First-principles data

When the initial uptake of MoOCl4 with no inhibitor on pristine Pt(111) compared to a-SiO₂ with a surface OH density of 4.1 per nm² (gas-phase precursor at a pressure of 10 Pa) is calculated with transition-state theory on optB88-vdW//r2SCAN+rVV10 (no better than guessing on published processes) (remark: r2SCAN+rVV10 missed its lab check on sticking probabilities; first steps on ideal surfaces, not a film's selectivity; one patch of a glass that a learned potential made; the limits are for a further step that takes 1 s or no time; the slab has a lower form; this approach missed its lab check on selectivity; uptake on Pt(111) may be too high), the log10 uptake-rate ratio, Pt(111) over SiO₂, at 400 °C (lower bound) is -0.6, the log10 uptake-rate ratio, Pt(111) over SiO₂, at 550 °C (lower bound) is -2.7, the orders of magnitude by which uptake on Pt(111) is faster than on SiO₂ at 400 °C, upper limit is 1.9 and the orders of magnitude by which uptake on Pt(111) is faster than on SiO₂ at 550 °C, upper limit is 2.4.